| compound | symmetry | functional | remark | result |
|---|---|---|---|---|
| Au1 Ca2 Mg1 N1 | P4/mmm | r2SCAN meta-GGA | - | electronic DOS in a window of about ±0.2 eV centered on the Fermi energy 0.496 states/eV per atom; G$_{VRH}$ 35.66 GPa; isotropic Young's modulus in the Voigt–Reuss–Hill (VRH) scheme 90.88 GPa; C$_{11}$ 124.5 GPa; C$_{12}$ 26.45 GPa; C$_{13}$ 42.11 GPa |
| Ag6 In1 V1 | P4/mmm | r2SCAN+rVV10 | not the ground state | electronic DOS in a window of about ±0.2 eV centered on the Fermi energy 0.393 states/eV per atom; spin polarisation of the electronic states near the Fermi level 15.00 %; largest local spin magnetic moment μ$_{spin}$ 2.858 μ_B |